Formula & Symmetry & Functional & Result \\
\hline
In2AlTe4 & I-42m & optB86b-vdW & density of states within about 0.4 eV of the Fermi energy 0.329 states/eV per atom \\
Ni2InO4 & I41/amd & DFT (r2SCAN) & density of states within about 0.4 eV of the Fermi energy 0.367 states/eV per atom; spin polarization P close to the Fermi level 97.98 %; maximum spin magnetic moment on a single atom 1.341 μB \\